Calculated properties

Compound	Space group	Method	Remark	Result
ordered Hg0.5Zn0.5Te	Cm	r²SCAN+rVV10	-	C46 5.8 GPa
LaPr2N3	Immm	r²SCAN	4f levels left out	computed energy band gap 0.21 eV